DFT results

formula	space group	case	functional	remark	result
an isolated pair of neutral Sr and Y atoms	-	lowest electronic state found, relative to the separate atoms	scalar-relativistic Hartree-Fock	not checked against measurements	E$_{int}$ at R = 1.3 Å 71.01 eV; E$_{int}$ at R = 1.4 Å 50.40 eV; E$_{int}$ at R = 1.5 Å 36.10 eV; E$_{int}$ at R = 1.6 Å 26.10 eV; E$_{int}$ at R = 1.8 Å 13.99 eV; E$_{int}$ at R = 2 Å 7.694 eV
interstitial H near the interface of amorphous Al2O3 on amorphous In3GaZn2O8	-	5.8 Å into the amorphous Al2O3 from interface 1, bonded to 1 O at charge +1, bonded to 2 Al at charge -1	hybrid DFT (HSE06)	one site in one model; its depth differs with its charge	net spin magnetic moment in charge state -1 0.00 μ_B; nearest-neighbour distance of the H atom (H–Al), q = -1 1.649 Å; IAO partial charge on H (charge state -1) -0.31 e
diamond cubic Si	Fd-3m	interstitial Rh, in its lowest form at each charge	hybrid DFT (HSE06)	-	formation energy change ΔE$_{form}$ at the VBM for defect charge +1 and a -1.5% hydrostatic change in cell volume 48 meV; formation energy change ΔE$_{form}$ at the VBM for defect charge +1 and a +1.5% hydrostatic change in cell volume -44 meV; ΔE$_{form}$ (-1% strain, uniaxial stress ∥ [110], q = +1, E$_F$ at VBM, most stable orientation) 91 meV; ΔE$_{form}$ (+1% strain, uniaxial stress ∥ [110], q = +1, E$_F$ at VBM, most stable orientation) 20 meV
sublimation In2(C2H7N2)2(Me)4(s) → In2(C2H7N2)2(Me)4(g) (C2H7N2 has SMILES CN(C)[NH-])	-	hypothetical molecular crystal built by substitution in the Ga analogue's structure, P$\bar{1}$, 1 f.u. in the primitive cell	rev-vdW-DF2	this method missed its lab check on differences between like compounds; probably too high, as the crystal has no thermal expansion or disorder; the real compound may be bridged, and far less volatile	Δ$_{sub}$S at 298 K and 1 bar 236 J/(mol K)
EI fragmentation pathway CI + e⁻ → C⁺ + I + 2e⁻ (gas phase)	-	-	PBE0-D3(BJ)//ωB97X-D3(BJ)	not checked against measurements	E$_{th}$ (thermochemical, 0 K) 14.38 eV
gaseous CH2(SiMe3)2	-	name: bis(trimethylsilyl)methane	binary-encounter-Bethe (BEB) theory on Hartree-Fock orbitals with an ωB97M-V threshold	not checked against measurements	total cross section for ionization by electron impact at 10 eV 0.0544 Å²; total cross section for ionization by electron impact at 12 eV 0.558 Å²; total cross section for ionization by electron impact at 15 eV 2.65 Å²; total cross section for ionization by electron impact at 20 eV 9.03 Å²; total cross section for ionization by electron impact at 30 eV 18.0 Å²; total cross section for ionization by electron impact at 50 eV 25.1 Å²
reaction Ru(dmpd)2(g) + 28 N2O(g) → Ru(s) + 14 CO2(g) + 11 H2(g) + 28 N2(g)	-	dmpd: 2,4-dimethylpentadienyl	rev-vdW-DF2	this method missed its lab check, putting depositions too far uphill	E$_{elec}$(products) − E$_{elec}$(reactants) -61.93 eV; free energy change of the reaction at 200 °C, 1 bar of each gas -81.10 eV; free energy change of the reaction at 300 °C, 1 bar of each gas -84.42 eV; free energy change of the reaction at 400 °C, 1 bar of each gas -87.82 eV
amorphous HfO2 with 6.7 OH per nm²	-	reaction O-H* + HfCl4 → O-HfCl3* + HCl at a full inhibitor layer of benzenethiol (bound by PhSH + OH* → C6H5S* + H2O; 4.2 per nm²), 1.19 nm² cell	rev-vdW-DF2//r2SCAN+rVV10	not checked against measurements; one patch of a glass that a learned potential made; other bonds change too	reaction energy from the separated reactants to the separated products 0.69 eV
gas-phase dissociation MoOCl(NEt2)⁺ → MoO(NEt2)⁺ (rearranged) + Cl	-	-	ωB97M-V//ωB97X-D3(BJ)	not checked against measurements	energy of dissociation at 0 K 3.77 eV
SiH$_4$ adsorbed on the clean Cu(111) surface	-	coverage 1.14 × 10¹⁴ cm⁻², molecular state	r2SCAN+rVV10	-	net Bader charge of the adsorbate -0.08 e; change in surface work function due to the adsorbate -0.30 eV
wurtzite ZnO	P63mc	Cu on Zn's site	r2SCAN with HSE06 band edges	a charge may not be stable; this method missed its lab check	lowest stable charge state q -1 e
F loss from SiF$_2$* to give SiF* and F* on the Si-terminated (111) facet of C54-type TiSi$_2$ already carrying 17.6 Si adatoms per nm²	-	A = 1.36 nm²	harmonic transition-state theory on RPBE//rev-vdW-DF2	the layer has a lower arrangement that the search missed; the barrier may be far too high, as the path may not begin at the reactant's lowest pose; the surface itself rearranges; the layer rearranges into a lower form than its reference; the search may have missed a lower arrangement of the layer	common logarithm of the reaction probability per molecule striking the surface from the gas at 300 °C -1.2
HCl adsorbate on Ru/Si-terminated RuSi(110) in the CsCl structure	-	-	optB88-vdW//rev-vdW-DF2	the same calculation in rev-vdW-DF2 missed its lab check	E$_{ad}$ (negative = bound) -0.25 eV
N in place of one Rh atom 0.2 Å below the Al/Rh-terminated RhAl(110) surface	-	N relaxes off the site	RPBE on rescaled rev-vdW-DF2 geometries	the same calculation in rev-vdW-DF2 missed its lab check on pure metals; metastable, as the impurity lies lower away from the site	substitutional impurity formation energy (μ_N set by gaseous NH$_3$ minus 3/2 H$_2$, μ_Rh by bulk solid Rh) 3.41 eV; ΔE$_{seg}$ (this site minus the equivalent site at 4.3 Å depth) -1.04 eV
non-crystalline AlN	-	reaction Al-N + NH3 → Al-NH2 + H-N of one molecule with one Al-N bond, at one 1.86 Å bond picked for a low product, with the attacked Al bonded to 4 N, and the leaving N to 4 Al at angles of 94°, 101° and 139° to the bond, at the transition state	r2SCAN+rVV10	a learned potential made the glass; other bonds change too; the attacked bond doesn't fully break	imaginary-mode wavenumber with the rest of the host held rigid 871 cm^-1; interatomic distance from the attacked Al center to the leaving-group N 1.87 Å; interatomic distance from the attacked Al center to the N of the reacting molecule 2.40 Å; distance between the attacking molecule's nitrogen and the transferring hydrogen 1.24 Å; distance of the transferred hydrogen atom from the leaving nitrogen atom 1.36 Å
the gas-phase dissociative ionization e⁻ + MnO3Cl → MnO3 + Cl⁺ + 2 e⁻	-	-	PBE0-D3(BJ)//ωB97X-D3(BJ)	not checked against measurements; the double hybrid and the other functionals disagree	E$_{th}$ (thermochemical, 0 K) 15.27 eV
uncoated Cu$_2$O(111) substrate	-	ordered monolayer of the carboxylic acid C12H24O3 (R-COOH → RCOO* + H*, R = 11-hydroxyundecyl, H* on a surface anion), packing density 4.84 molecules/nm², 3 per supercell	optB88-vdW on rev-vdW-DF2 geometries	this kind of calculation missed its lab check; such changes were mostly too negative; a non-stoichiometric surface may be more stable; not every molecule is bonded to the surface; protons moved, so the layer isn't quite the equation's product; includes a rearrangement of the surface	change in work function after coating, taken as the vacuum-level step with band bending neglected -1.01 eV
amorphous In-Ga-Zn-O (In:Ga:Zn = 4:2:3)	-	O atom (bonded to 2 In and 2 Zn; 3.36 Å from the defect) at interstitial H (charge +1; as a hydroxyl; nearest metals Zn at 2.5 Å, Zn at 2.7 Å, Zn at 2.8 Å, In at 2.9 Å and Ga at 3.6 Å)	HSE06 on r2SCAN geometries	such values missed their lab check; a learned potential made the glass	nuclear quadrupole coupling constant C_Q of ¹⁷O 4.03 MHz
amorphous In-Ga-Zn-O (In:Ga:Zn = 4:1:1)	-	O atom (bonded to 2 In and 1 Ga; 2.28 Å from the defect) at an O vacancy (charge +2; the missing O was bonded to 2 In, 1 Ga and 1 Zn; nearest metals Ga at 2.3 Å, In at 2.3 Å, In at 2.5 Å, Zn at 2.7 Å and In at 3.6 Å)	DFT (r2SCAN)	such values missed their lab check; a learned potential made the glass; includes a lasting rearrangement of the glass	nuclear quadrupole coupling constant C_Q of ¹⁷O 6.50 MHz; asymmetry parameter η of the electric field gradient tensor 0.29
bare W(110) surface	-	ordered monolayer of the thiol C4H10S (R-SH → RS* + ½ H2, R = butyl)	rev-vdW-DF2	not checked against measurements; a small difference, which magnifies errors	differential reaction energy per molecule from 3.54 to 4.04 molecules/nm² (negative = favorable) -2.5 eV; differential reaction energy per molecule from 4.04 to 4.72 molecules/nm² (negative = favorable) -2.5 eV
Cl substituting for Si at the Σ5 (310)[001] symmetric tilt grain boundary in fluorite CoSi$_2$	-	solute on the Si site 1.2 Å away from the interface plane, boundary area of 0.89 nm² per solute atom	DFT (r2SCAN)	not checked against measurements	E$_{seg}$ relative to a substitutional site in bulk CoSi$_2$ (negative if bound) -0.61 eV
N-for-O substitution in amorphous In-Zn oxide with 1 In to every 3 Zn	-	O site originally coordinated by three Zn at 1.97, 1.99 and 2.06 Å and one In at 2.22 Å	DD-PBE0	a learned potential made the glass; not checked against measurements, and a related check on crystals missed; one site in one model	(+/-) level's depth below the conduction band minimum 1.06 eV; (+/-) level relative to the valence band maximum 1.79 eV
ferroelectric Pca2_1 Hf$_{0.5}$Zr$_{0.5}$O$_2$(001) film sandwiched between Mo(110) electrodes under short-circuit conditions	-	8 cation planes thick, ordered alloy, bcc Mo strained to fit the film, abrupt single-domain model, polarization counted from cubic fluorite, with 1/2 O removed for each outermost cation at its top interface, polarized away from the top interface, at the interface that the polarization points toward	r2SCAN+rVV10	not checked against measurements; the film reconstructed here	interlayer spacing between the last cation layer of the film and the first electrode layer 2.56 Å; Δz$_{buckling}$ (first electrode layer) 0.31 Å; Bader charge summed over the near half of the electrode, per interface area 0.38 e/nm²; average Bader charge per O atom in the film's outermost O layer -1.26 e; maximum O–cation rumpling at the film's termination (positive for O outward) 1.10 Å
amorphous In-Ga-Zn-O (In:Ga:Zn = 5:1:6)	-	O atom (bonded to 2 In and 2 Zn; 2.85 Å from the defect) at interstitial H (charge -1; as H on metal; nearest metals In at 2.1 Å, In at 2.2 Å, In at 2.2 Å, In at 2.9 Å and Zn at 2.9 Å)	LAK on r2SCAN geometries	such values missed their lab check; a learned potential made the glass; usually not the lowest form at this charge	nuclear quadrupole coupling constant C_Q of ¹⁷O 1.45 MHz